First-principles data

Within transition-state theory on r²SCAN+rVV10, (cyclopentadienyl)tris(dimethylamido)hafnium adsorbed on a full inhibitor layer of thiophene (bound by thiophene → C4H4S*; 2.5 per nm²) on clean (0001) facet of Ru (10 Pa gas pressure, 1.57 nm² cell) (remark: not checked against measurements; with estimated vibrations) is found to have a log10(equilibrium coverage) of the molecularly adsorbed species at 250 °C, as a fraction of sites and with reactions neglected of -6.5.

Within transition-state theory on r²SCAN+rVV10, H2O adsorbed on a full inhibitor layer of butanethiol (bound by BuSH → C4H9* + S* + ½ H2; 2.7 per nm²) on clean (110) facet of W (10 Pa gas pressure, 1.48 nm² cell) (remark: this method missed its lab check on layers' densities and losses; includes a rearrangement of the surface) is found to have a log10(equilibrium coverage) of the molecularly adsorbed species at 250 °C, as a fraction of sites and with reactions neglected of -7.6.

RuO4 adsorbed on a full inhibitor layer of trimethoxy(phenyl)silane (bound by SiPh(OMe)3 + H* → SiC8H11O2* + CH4O; 2.1 per nm²) on amorphous SiO2 with 4.1 OH/nm² (10 Pa gas pressure, 1.45 nm² cell) was studied in transition-state theory on optB88-vdW//r²SCAN+rVV10 (remark: not checked against measurements; one patch of a glass that a learned potential made; the slab has a lower form; with estimated vibrations), where its log10(equilibrium coverage) of the molecularly adsorbed species at 250 °C, as a fraction of sites and with reactions neglected equals -6.5.

Within transition-state theory on r²SCAN+rVV10, TiI4 adsorbed on amorphous Si3N4 with 4.3 NH2 and 4.3 NH per nm² (1.16 nm² cell, gas at 10 Pa) (remark: not checked against measurements; one patch of a glass that a learned potential made; the slab has a lower form) is found to have a log10(equilibrium coverage) of the molecularly adsorbed species at 250 °C, as a fraction of sites and with reactions neglected of -2.6.